r2SCAN predicts that CaMg13 (Fm-3c) has a DOS at the Fermi level of 0.28 per eV per atom. r2SCAN gives CsFePaN3 (P21/m) an avg. Bader vol. (Cs) of 36.2 Å3, an avg. Bader vol. (Fe) of 11.4 Å3, an avg. Bader vol. (Pa) of 18.5 Å3 and an avg. Bader vol. (N) of 17.0 Å3. r2SCAN predicts that orthorhombic CaLaRhGa (Amm2, #38) has a L* of 79, an a* coordinate in CIELAB color space of 0.00, a b* value of 3 and a chroma C* of 3. r2SCAN gives orthorhombic Ag$_3$InGa$_2$ (Pmmn, #59) a shortest Ag–Ga bond length of 2.74 angstrom and a shortest Ag–In bond length of 2.78 angstrom. r2SCAN gives tetragonal ScAg$_4$Zn$_5$ (P4/mmm, #123) a theoretical E$_{gap}$ of 0.00 eV. r2SCAN+rVV10 predicts that triclinic C$_{12}$H$_{12}$N$_2$O$_5$S (P-1, #2) has an enthalpy of formation of -0.36 eV/atom. r2SCAN gives T′-La$_2$CuO$_4$ an effective hole mass parallel to the ab plane of 0.35 m_0. r2SCAN gives monoclinic Ca$_3$ThPu$_2$N$_6$ (C2/m, #12) an E$_{hull}$ of 13 meV/atom, an E$_{coh}$ of 5.45 eV/atom, a calculated density of 8.14 g/cm3 and a SOC-corrected formation energy of -1.528 eV/atom.